According to RPA+rSE@PBEsol//r²SCAN+rVV10, GaMe3 adsorbed on Si(100)-(2×1), with one H on each dimer atom (coverage 0.85 per nm², intact) (remark: not checked against measurements; at best metastable, as a reacted form is lower in r2SCAN+rVV10) has an electronic adsorption energy ΔE_ads, exothermic negative of -0.48 eV.

According to optB88-vdW//rev-vdW-DF2, MoO2 on Si-terminated tetragonal MoSi2(112) with 12.1 preadsorbed O atoms per nm² (simulation cell of 1.24 nm² in the surface plane) (remark: the same calculation in rev-vdW-DF2 missed its lab check on clean surfaces; the surface itself rearranges; the layer rearranges into a higher form than its reference, and a lower one may exist; the layer has a lower arrangement that the search missed; may include a further rebuilding of the surface) has an adsorbate binding energy (negative = attractive) of -4.32 eV and an E_ads − E_ads(clean surface), positive if weaker of 1.66 eV.

At the HSE06-D3//r²SCAN+rVV10 level, hydroxylated α-Al2O3(0001) (15.3 bridging OH per nm²) with adsorbed AlCl3 (molecularly adsorbed at 0.73 per nm²) (remark: not checked against measurements; counts from the monomer, though the vapour can be largely dimers) shows an electronic adsorption energy ΔE_ads, exothermic negative of -2.73 eV.

According to rev-vdW-DF2//r²SCAN+rVV10, SiH4 adsorbed on α-cristobalite SiO2(101) with 4.9 Si-H per nm² (molecularly adsorbed at 0.61 per nm²) (remark: not checked against measurements) has an electronic adsorption energy ΔE_ads, exothermic negative of -0.16 eV.